First-principles data

rVV10 gives ZrNbSe4 (P2/m) a V/N of 24.2 Å^3/atom.